When Ti3MoB4(10-1) surface (space group Pm, No. 6) is calculated with r2SCAN meta-GGA, the surface energy γ is 3.4 J m-2. When the (100) surface of Hf3ZrO (space group Cm) is calculated with r2SCAN+rVV10, the surface energy γ is 2.1 J m-2. When the (100) surface of La3Se4 (space group I-43d) is calculated with r2SCAN meta-GGA, the surface energy γ is 0.6 J m-2. We ran r2SCAN meta-GGA on LiTi2Ir3(02-21) surface (space group P-3m1, No. 164) and found that its surface energy γ is 2.8 J m-2. When Ti2VO4(311) surface (space group Fdd2, No. 43) is calculated with r2SCAN+U+rVV10, the surface energy γ is 1.7 J m-2. We ran r2SCAN+rVV10 on AgCuAl2Te2Se2(11-1) surface (space group C2, No. 5) and found that its surface energy γ is 0.5 J m-2. We ran r2SCAN meta-GGA on Ca8Mn3N8(010) surface (space group C2/m, No. 12) and found that its surface energy γ is 0.8 J m-2. When TiV2Mo3B4(113) surface (space group Amm2, No. 38) is calculated with r2SCAN meta-GGA, the surface energy γ is 3.4 J m-2. When GdAl3(111) surface (space group Pm-3m, No. 221) is calculated with r2SCAN meta-GGA, the surface energy γ is 1.3 J m-2. We ran r2SCAN+rVV10 on Hg2TeS(110) surface (space group Pna2_1, No. 33) (remark: perhaps lowered by a distortion) and found that its surface energy γ is 0.2 J m-2. We ran r2SCAN+rVV10 on alpha-Ti2Se(010) surface and found that its surface energy γ is 1.7 J m-2. We ran r2SCAN meta-GGA on YZr2N3(001) surface (space group I4/mmm, No. 139) and found that its surface energy γ is 1.4 J m-2.